{"compound": "In2Al3P5", "space_group": "Imm2", "system": "+1% equibiaxial strain in (100)", "method": "GGA-PBEsol", "energy relative to the unstrained cell [meV/atom]": 2.146, "mean in-plane stress, positive in tension [GPa]": 1.534}
{"compound": "Ga2PAs", "space_group": "Cm", "system": "+3.6% biaxial strain in the (010) plane", "method": "MACE-MPA-0 (machine-learned potential)", "energy relative to the unstrained cell [meV/atom]": 20.44, "mean in-plane stress, positive in tension [GPa]": 3.869}
{"compound": "Ga8P3As3Sb2", "space_group": "Pm", "system": "applied [001]–[010] shear of +5.4%", "method": "PET-MAD-S 1.6 (machine-learned potential)", "energy relative to the unstrained cell [meV/atom]": 6.770, "shear stress [GPa]": 1.756}
{"compound": "TaNbC", "space_group": "P-3m1", "system": "-0.75% equibiaxial strain in (11-20)", "method": "GGA-PBE", "energy relative to the unstrained cell [meV/atom]": 2.152, "mean in-plane stress, positive in tension [GPa]": -3.438}
{"compound": "Sc2GeSiO7", "space_group": "Cm", "system": "biaxially strained by +1.6% in the (001) plane, cell otherwise fixed", "method": "LDA", "remark": "doubtful: it includes the strain energy of another functional's geometry", "energy relative to the unstrained cell [meV/atom]": 16.86}
{"compound": "vacancy-ordered double perovskite Cs2TeCl6", "space_group": "Fm-3m", "system": "+1% equibiaxial strain in (001)", "method": "CHGNet 0.3.0 (machine-learned potential)", "energy relative to the unstrained cell [meV/atom]": 0.180, "mean in-plane stress, positive in tension [GPa]": 0.078}
{"compound": "Pb2SeTe", "space_group": "R-3m", "system": "-0.5% equibiaxial strain in (0001)", "method": "PET-OMat-S (machine-learned potential)", "energy relative to the unstrained cell [meV/atom]": 0.235, "mean in-plane stress, positive in tension [GPa]": -0.238}
{"compound": "ZnSiO3", "space_group": "Imm2", "system": "biaxially strained by +2% in the (010) plane, cell otherwise fixed", "method": "GGA-PBEsol", "remark": "doubtful", "energy relative to the unstrained cell [meV/atom]": 11.89}
{"compound": "Sc2In2AlN5", "space_group": "R3m", "system": "+1.2% biaxial strain in the (0001) plane", "method": "GGA-PBE", "energy relative to the unstrained cell [meV/atom]": 4.413, "mean in-plane stress, positive in tension [GPa]": 4.974}
{"compound": "ScInGa2O6", "space_group": "R3", "system": "+2.25% equibiaxial strain in (0001)", "method": "GGA-PBEsol", "energy relative to the unstrained cell [meV/atom]": 12.43, "mean in-plane stress, positive in tension [GPa]": 8.303}
{"compound": "CdZn3S2Te2", "space_group": "Cmm2", "system": "+1.5% uniaxial strain along [001]", "method": "Stillinger-Weber (force field)", "energy relative to the unstrained cell [meV/atom]": 1.034, "uniaxial stress, positive in tension [GPa]": 0.873}
{"compound": "Al4As3Sb", "space_group": "R3m", "system": "-2% equibiaxial strain in (0001)", "method": "PET-OMAD-S (machine-learned potential)", "energy relative to the unstrained cell [meV/atom]": 8.019, "mean in-plane stress, positive in tension [GPa]": -2.709}